Computed values

rigid-ion Morse (force field) run on cassiterite (stannic oxide), shear strain of +1.2% between the [001] and [100] directions finished: E_strain = 0.675 meV per atom, shear stress component = 1.505 GPa
Buckingham (force field) run on titania(B), +3.6% axial strain along [010] at fixed cross-section finished: E_strain = 15.14 meV per atom, uniaxial stress (tension positive) = 10.57 GPa
PBEsol+D3 run on magnesium sulphide (P63mc, No. 186), uniaxially strained by -1.5% along [1-100] finished: E_strain = 0.795 meV per atom, uniaxial stress (tension positive) = -0.704 GPa
rigid-ion Morse (force field) run on ZrGeO4 (R-3m), +2.4% shear strain between [1-100] and [0001] finished: E_strain = 0.619 meV per atom, shear stress component = 0.312 GPa
CHGNet 0.3.0+D3(BJ) (machine-learned potential) run on cadmium zinc oxide (Cd2Zn3O5) (R3m, No. 160), (10-10) plane strained biaxially by +1.5% finished: E_strain = 2.486 meV per atom, average in-plane normal stress (+ tensile, − compressive) = 1.972 GPa
PBE+D3(BJ) run on sulphur (P3221, No. 154), uniaxially strained by -3% along [1-100] finished: E_strain = 0.931 meV per atom, uniaxial stress (tension positive) = -0.274 GPa
hybrid DFT (HSE06) run on boron nitride (Fmm2, No. 42), uniaxially strained by +2.4% along [100] (remark: doubtful: it includes the strain energy of another functional's geometry) finished: E_strain = 20.49 meV per atom
SevenNet-0 (machine-learned potential) run on Pt2NiCu3 (Cm), -2% biaxial strain in the (001) plane finished: E_strain = 11.50 meV per atom, average in-plane normal stress (+ tensile, − compressive) = -7.474 GPa
DFT (PBEsol) run on BaPCl (Cc), -2% biaxial strain in the (001) plane finished: E_strain = 4.020 meV per atom, average in-plane normal stress (+ tensile, − compressive) = -1.075 GPa
CHGNet 0.3.0+D3(BJ) (machine-learned potential) run on greenockite (cadmium(II) sulfide), +3% biaxial strain in (0001), no Poisson relaxation finished: E_strain = 17.50 meV per atom, average in-plane normal stress (+ tensile, − compressive) = 3.400 GPa
CHGNet 0.3.0+D3(BJ) (machine-learned potential) run on zirconium(IV) molybdate, two-dimensional crystal, biaxial in-plane strain ε = +0.5% finished: E_strain = 0.224 meV per atom, average in-plane stress (tensile positive) = 0.254 N/m
r²SCAN+D3(BJ) run on Sb4SeTe5 (P1, No. 1), (010) plane strained biaxially by -1% finished: E_strain = 1.155 meV per atom, average in-plane normal stress (+ tensile, − compressive) = -0.575 GPa
SevenNet-0 (machine-learned potential) run on Ge2SSe3 (C2, No. 5), +2% biaxial strain in (100), no Poisson relaxation finished: E_strain = 1.897 meV per atom, average in-plane normal stress (+ tensile, − compressive) = 0.515 GPa
MACE-MPA-0+D3(BJ) (machine-learned potential) run on 1T-hafnium disulphide, (0001) plane strained biaxially by -1.5% finished: E_strain = 5.729 meV per atom, average in-plane normal stress (+ tensile, − compressive) = -2.912 GPa
DFT (PBEsol) run on MgZn2-type Zn2Ti, (0001) plane strained biaxially by +1.5% finished: E_strain = 4.701 meV per atom, average in-plane normal stress (+ tensile, − compressive) = 3.573 GPa
DFT (PBE) run on willemite-II trisilicon tetranitride, shear strain of +2.25% between the [001] and [110] directions finished: E_strain = 3.238 meV per atom, shear stress component = 4.724 GPa